Within RPBE//PBE0-D3(BJ), the gas-phase reaction Si(CH3)3(OC(CF3)(CHC(CF3)(O))) → Si(CH3)3(OC(CF3)(CHCO)) + CF3 (remark: not checked against measurements) is found to have a reaction enthalpy ΔrH at T = 298 K of 272.2 kJ mol⁻¹.

Within ωB97M-V//ωB97X-D3(BJ), the gas-phase addition MoOF4 + CH3OH → Mo(CH3O)(OH)F4 (remark: not checked against measurements) is found to have an enthalpy change of the reaction at 298 K of 6.6 kJ mol⁻¹, a Gibbs free energy change for the reaction at 100 °C and 1 bar of 62.5 kJ mol⁻¹, a Gibbs free energy change for the reaction at 200 °C and 1 bar of 77.7 kJ mol⁻¹, a Gibbs free energy change for the reaction at 300 °C and 1 bar of 92.5 kJ mol⁻¹ and a Gibbs free energy change for the reaction at 400 °C and 1 bar of 107.2 kJ mol⁻¹.

the gas-phase reaction MoOBr → MoO + Br was studied in r²SCAN-D4//PBE0-D3(BJ) (remark: not checked against measurements), where its reaction enthalpy ΔrH at T = 298 K equals 403.2 kJ mol⁻¹.

Within PBE0-D3(BJ)//ωB97X-D3(BJ), the gas-phase reaction Si(CH3)3(N(CH3)2) + SiH3OH → Si(CH3)3(OSiH3) + HN(CH3)2 (second reactant: a molecular model of a lone silanol, in its smallest model; surface modeled: silica) (remark: not checked against measurements) is found to have an enthalpy change of the reaction at 298 K of -66.2 kJ mol⁻¹.

the gas-phase reaction NH3 + cyclo[OSiH2OSiH2OSiH2OSiH2] → NH2SiH2OSiH2OSiH2OSiH2OH (second reactant: a molecular model of a siloxane ring of four Si; surface modeled: silica) was studied in PW6B95-D3(BJ)//ωB97X-D3(BJ) (remark: not checked against measurements), where its enthalpy change of the reaction at 298 K equals 37.9 kJ mol⁻¹.

the gas-phase formation of Al(CH3O)F2 and HF from AlF3 and CH3OH by protonolysis was studied in ωB97M-V//ωB97X-D3(BJ), where its enthalpy change of the reaction at 298 K equals 40.9 kJ mol⁻¹, its Gibbs free energy change for the reaction at 100 °C and 1 bar equals 39.7 kJ mol⁻¹, its Gibbs free energy change for the reaction at 200 °C and 1 bar equals 39.8 kJ mol⁻¹, its Gibbs free energy change for the reaction at 300 °C and 1 bar equals 39.8 kJ mol⁻¹ and its Gibbs free energy change for the reaction at 400 °C and 1 bar equals 39.8 kJ mol⁻¹.

gas-phase ligand exchange between MoO2I2 and Al(CH3)2Cl to form MoO2ClI and Al(CH3)2I was studied in PW6B95-D3(BJ)//ωB97X-D3(BJ) (remark: not checked against measurements), where its enthalpy change of the reaction at 298 K equals 16.4 kJ mol⁻¹.

the gas-phase reaction Sn(OMe)4 → SnH(OMe)3 + HCHO was studied in ωB97M(2)//PBE0-D3(BJ) (remark: not checked against measurements), where its reaction enthalpy ΔHr at T = 298 K equals 102.6 kJ mol⁻¹.

the gas-phase reaction SiMe2(OMe)2 + H2O → SiMe2(OH)(OMe) + MeOH was studied in ωB97M(2)//PBE0-D3(BJ) (remark: not checked against measurements), where its reaction enthalpy ΔHr at T = 298 K equals 4.8 kJ mol⁻¹.

the gas-phase reaction SiH3(NMe2) → SiH4 + MeN=CH2 was studied in PBE0-D3(BJ) (remark: not checked against measurements), where its reaction enthalpy ΔHr at T = 298 K equals 144.8 kJ mol⁻¹ and its ΔS of reaction at T = 298 K and p = 1 bar equals 138 J/(mol K).

the addition MoOCl3(g) + NH3(g) → Mo(NH2)(OH)Cl3(g) was studied in CCSD(T)//ωB97X-D3(BJ) (remark: not checked against measurements), where its enthalpy change of the reaction at 298 K equals 10.4 kJ mol⁻¹.

the gas-phase reaction Si(NHMe)(NMe2)3 → SiH(NMe2)3 + HN=CH2 was studied in CCSD(T)//PBE0-D3(BJ) (remark: not checked against measurements), where its reaction enthalpy ΔHr at T = 298 K equals 171.4 kJ mol⁻¹.

Within r²SCAN-D4//ωB97X-D3(BJ), the vapor-phase conversion of SiH(CH3)3 and OH into SiH(CH2)(CH3)2 and H2O by an abstraction mechanism is found to have an enthalpy change of the reaction at 298 K of -73.3 kJ mol⁻¹.

the gas-phase reaction Rh(acac)3 → Rh(acac)2 + acac (acac: acetylacetonate) was studied in PBE0-D3(BJ) (remark: not checked against measurements), where its reaction enthalpy ΔrH at T = 298 K equals 276.3 kJ mol⁻¹ and its molar reaction entropy at 298 K, 1 bar equals 236 J/(mol K).

the gas-phase reaction RhCl(cod) + SiH4 → RhH(cod) + SiH3Cl (cod: 1,5-cyclooctadiene) was studied in ωB97M(2)//PBE0-D3(BJ) (remark: not checked against measurements), where its reaction enthalpy ΔHr at T = 298 K equals 59.6 kJ mol⁻¹.

Within r²SCAN+rVV10//PBE0-D3(BJ), the gas-phase reaction Sc(N(CH3)2)3 → Sc(CH3NCH2)(N(CH3)2) + HN(CH3)2 (remark: not checked against measurements) is found to have a reaction enthalpy ΔrH at T = 298 K of 243.6 kJ mol⁻¹.